1. silver–scandium alloy (Sc content: 0.6%, grain size: 42 nm, boundary type: Σ5(310)): PBE saddles and defect formation energies, linear in coverage activation energy of silver at the annealed coverage 0.820 eV